Task: estimate the HSE06 hybrid DFT result for a H_i^{0} center in CuInGa4Se8 (P-42m) (pure-element reservoirs, 28-atom supercell) (remark: doubtful: it includes the strain energy of another functional's geometry).
Answer: ΔE_f 1.74 eV

Task: estimate the DFT (PBEsol) result for a Si_In center in La4InGa2 (R-3m) (1 of 4 replaced).
Answer: density of states within about 0.4 eV of the Fermi energy 0.948 states/eV per atom

Task: estimate the HSE06 hybrid DFT result for the (10-10) face of BaPdIn (P-62m) (film thickness 6.7 Å).
Answer: E_vac − E_F 2.21 eV

Task: estimate the r2SCAN meta-GGA result for LiSr4Bi3O12 (Im-3m).
Answer: computed E_gap 1.08 eV

Task: estimate the r2SCAN+rVV10 result for Pb2Bi2S5 (P-3m1).
Answer: computed direct band gap 1.044 eV

Task: estimate the r2SCAN+D3(BJ)-ATM result for La substituting for Ba in Ba2PdCuAl6 (R-3m) (1 in 8).
Answer: density of states within about 0.4 eV of the Fermi energy 0.295 states/eV per atom

Q: What does PET-OMat-S (machine-learned potential) give for a neutral Se vacancy (next to 2 Ti and 1 Zr) in a sheet of ZrTi3Se8 (36-atom cell, from the pure elements)?
A: The ΔE_f is 1.50 eV.

Task: estimate the rev-vdW-DF2 result for YScIrNi (F-43m).
Answer: density of states within about 0.2 eV of the Fermi energy 0.542 states/eV per atom and Fermi velocity averaged over the Fermi surface 5.742 10⁵ m/s

Task: estimate the TM result for a Va_V^{0} center (8-fold site) in V3Pd2 (I4/mmm) (25-atom supercell).
Answer: density of states within about 0.4 eV of the Fermi energy 0.918 states/eV per atom

Task: estimate the r2SCAN meta-GGA result for the (001) face of perovskite YCrO3 (film thickness 5.2 Å) (remark: not the ground state).
Answer: net magnetic moment μ 0.60 Bohr magnetons per atom

Task: estimate the PET-OMat-S (machine-learned potential) result for TiNbMo4 (Cmmm).
Answer: lowest optical-branch frequency at the BZ center (negative for an imaginary mode) 176.4 cm⁻¹

Q: What does rVV10 give for a Cu_Mo center in molybdenite (MoS2) (P63/mmc) (doped with 25% copper) (remark: doubtful)?
A: The net magnetic moment of the simulation cell (spin only) is 0.157 μ_B and the maximum atom-resolved spin moment is 0.044 μ_B.

Q: What does r2SCAN meta-GGA give for Cs2Ga2P2O (C2/m)?
A: The average electron effective mass is 0.33 m0.

Q: What does r2SCAN+rVV10 give for the (010) surface of NiSn2 (Pnma) (6.0 Å film)?
A: The E_vac − E_F is 4.32 eV.

Task: estimate the MACE-MPA-0 (machine-learned potential) result for SrSn2Te3 (Immm) (remark: without LO-TO splitting).
Answer: maximum zone-center phonon frequency (no LO-TO splitting) 133 cm⁻¹

Q: What does r2SCAN meta-GGA give for In3GaAl2P3Sb2As (R3)?
A: The density is 4.645 g/cm^3, the mean NN distance is 2.533 angstrom, the lattice parameter a is 7.219 angstrom, the unit-cell parameter c is 20.89 angstrom, the mean nearest-neighbour (NN) distance of indium for a coordination number of 4 is 2.644 angstrom and the mean nearest-neighbour (NN) distance of gallium for a coordination number of 4 is 2.525 angstrom.

Q: What does r2SCAN+rVV10 give for the (110) face of Cs2KCrBr6 (Fm-3m) (film thickness 15.7 Å)?
A: The maximum atom-resolved spin moment is 2.947 μ_B.

Q: What does r2SCAN meta-GGA give for the (100) face of Cu2HgSiS4 (I-42m) (film thickness 8.1 Å)?
A: The E_vac − E_F is 6.10 eV.

Q: What does r2SCAN+SOC give for a H_i^{0} center in Pt6Zn8Al (R-3) (pure-element reservoirs, 30-atom supercell) (remark: doubtful: it includes the strain energy of another functional's geometry)?
A: The ΔE_f is 0.21 eV.

Q: What does r2SCAN+SOC give for a Ca_i^{0} center in ordered Ba0.5Ca0.5N2 (C2) (24-atom supercell)?
A: The density of states within about 0.4 eV of the Fermi energy is 0.505 states/eV per atom.

Q: What does HSE06 hybrid DFT give for SrMg5Te5Se (Cm)?
A: The formation enthalpy is -1.15 eV per atom.

Task: estimate the N12 result for a Ni_Fe center in Fe2TiO5 (C2/c) (1 of 8 replaced).
Answer: net magnetic moment of the simulation cell (spin only) 2.001 μ_B and maximum atom-resolved spin moment 3.510 μ_B

Task: estimate the r2SCAN meta-GGA result for the (110) face of Mg3Sc4Cu (P4/mmm) (film thickness 4.6 Å).
Answer: E_vac − E_F 3.50 eV

Task: estimate the rev-vdW-DF2 result for MgAlFe2Ni4C2 (I4/mmm).
Answer: density of states within about 0.4 eV of the Fermi energy 0.556 states/eV per atom